Calculated properties

## thermal ALD of Ru on Ru(0001) from RuO4, then SiH(CH3)3, doses: 10 Pa for 2 s then 100 Pa for 10 s, with 5 s purges
a mean-field microkinetic model on optB88-vdW//rev-vdW-DF2 (worse than guessing on published processes) results
remark: this model missed its lab check; no growth of Ru, with solid SiO2 favoured; that may be false, as this functional puts deposition too far uphill
net Ru GPC at 300 °C: 0.00 atoms/nm²
net Ru GPC at 400 °C: 0.00 atoms/nm²

## thermal ALD of RuSi on Ru/Si-terminated CsCl-type RuSi(110) from Ru(acac)3, then SiCl4, then H2, doses: 10 Pa for 2 s then 100 Pa for 10 s then 100 Pa for 10 s, with 5 s purges, acac: acetylacetonate
a mean-field microkinetic model on rev-vdW-DF2 (worse than guessing on published processes) results
remark: this model missed its lab check; the model has no sink for the precursor's carbon, so any that stays limits growth; some by-products' volatility is assumed; saturation is unsure, as dense layers rebuild the surface; self-limited growth
net Ru GPC at 400 °C: 0.23 atoms/nm²
net Si GPC at 400 °C: 0.28 atoms/nm²